DFT results

We ran rVV10 on a sheet of In5GaSe6 (space group Cm) (2 layers) and found that its cleavage energy E<sub>cl</sub> is 0.3 J m-2.
When Ta<sub>3</sub>MoCo<sub>2</sub> (space group Fmm2) is calculated with DFT (PBE), the theoretical band-gap energy is 0.0 eV.
When the (11-20) facet of NiCuSb<sub>2</sub> (space group P-3m1) (6.1 Å film) is calculated with PET-OMat-S (machine-learned potential), the surface energy is 0.8 J m-2.
When the (100) surface of TiSnO4 (space group I-4m2) (3.8 Å film) is calculated with HSE03, the electron affinity is 4.3 eV.
We ran DFT (r2SCAN) on LaYNb<sub>2</sub>O<sub>8</sub> (space group C2) and found that its lattice parameter a is 7.224 angstrom, its lattice constant b is 11.26 angstrom, its length of lattice vector c is 5.161 angstrom and its conventional unit-cell parameter β is 131.4 degrees.
We ran DFT (r2SCAN) on the (0001) facet of Mn<sub>3</sub>Pt (space group P6<sub>3</sub>/mmc) (4.0 Å film) (remark: doubtful) and found that its work function Φ is 5.2 eV.
We ran DFT (PBEsol) on ZrSnS<sub>4</sub> (space group Imma) and found that its orientationally averaged effective hole mass (harmonic average) is 0.636 mₑ.
We ran DFT (r2SCAN) on Zr<sub>2</sub>As<sub>3</sub>PS<sub>12</sub> (space group Pm) and found that its low-frequency dielectric constant is 11.
We ran DFT (r2SCAN) on Sc<sub>2</sub>Pb<sub>4</sub>NbBiO<sub>12</sub> (space group Pmm2) (remark: doubtful: the cell and its end members may not have kept one structure) and found that its E<sub>mix</sub> (ref. ScPb<sub>2</sub>NbO<sub>6</sub> and ScPb<sub>2</sub>BiO<sub>6</sub>, both Amm2) is 4.685 meV per atom.
We ran DFT (PBE) on the (100) facet of ordered Hf<sub>0.5</sub>Ti<sub>0.5</sub>O<sub>2</sub> (space group C2) (7.3 Å film) and found that its E<sub>vac</sub> − E<sub>VBM</sub> is 7.7 eV.
We ran DFT (PBEsol) on a film, in (110) orientation, of LiI (about 10 Å thick) and found that its E<sub>vac</sub> − E<sub>VBM</sub> is 5.7 eV.
When an atomically thin sheet of ordered W<sub>0.5</sub>Mo<sub>0.5</sub>Te<sub>2</sub> (space group Pmn2<sub>1</sub>) (4 layers) is calculated with PBE+D3(BJ) (remark: doubtful), the work function Φ is 4.4 eV.
We ran DFT (PBE) on the (11-20) facet of Hg (space group P6/mmm) (5.6 Å film) and found that its electron affinity is 3.7 eV.
When an atomically thin sheet of orthorhombic GeS (4 layers) is calculated with DFT (LDA), the cleavage energy E<sub>cl</sub> is 0.6 J m-2.
When Se substituting for Te in TaTe2 (space group P63/mmc) (1 in 16) is calculated with optB88-vdW (remark: doubtful: it includes the strain energy of another functional's geometry), the ΔE<sub>sub</sub> is -0.8 eV.
When MoW<sub>2</sub>O<sub>9</sub> (space group P-3m1) is calculated with DFT (PBEsol), the mean atomic volume is 14 Å^3/atom.
We ran DFT (PBE) on the (111) facet of L12 Ni<sub>3</sub>Fe (4.1 Å film) (remark: doubtful) and found that its electronic density of states near the Fermi level (within about 0.2 eV) is 1.196 states/eV per atom and its spin polarization P close to the Fermi level is -67.76 %.
When a 2D form of monoclinic W2ReS6 (space group Cm) (1 monolayer) is calculated with optB88-vdW, the work function Φ is 4.0 eV.
When an atomically thin sheet of BN (space group P-6m2) (4 layers) is calculated with DFT (LDA) (remark: doubtful), the electron affinity is 1.9 eV. Experimentally, BN (cubic, F-43m) has an electron affinity of -0.3 eV.
We ran DFT (r2SCAN) on the (110) facet of zincblende CdTe (space group F-43m) (13.8 Å film) and found that its electron affinity is 3.8 eV. Experimentally, CdTe (zinc blende, F-43m) has an electron affinity of 4.3 eV.
We ran DFT (PBE) on the (100) surface of Pt2Ni3 (space group C2/m) (3.7 Å film) (remark: doubtful) and found that its electronic density of states near the Fermi level (within about 0.2 eV) is 1.770 states/eV per atom.
When the (001) facet of marcasite CrSb<sub>2</sub> (7.8 Å film) is calculated with DFT (PBEsol) (remark: not the ground state), the surface energy is 1.0 J m-2.
We ran DFT (PBEsol) on a neutral Ni vacancy in CoPt2Ni (space group P2/m) (32-atom cell) and found that its electronic density of states near the Fermi level (within about 0.4 eV) is 1.298 states/eV per atom, its spin polarization P close to the Fermi level is -44.92 %, its total spin magnetic moment of the cell is 26.25 μ_B and its largest atomic spin magnetic moment is 1.989 μ_B.
We ran DFT (r2SCAN) on phosphorus at the sulfur position in a sheet of InS (5.56% P) and found that its thickness between the outermost atoms is 5.150 angstrom, its mean distance between the dopant and its 3 nearest neighbours is 2.505 angstrom and its areal strain based on area per atom is 1.065 %.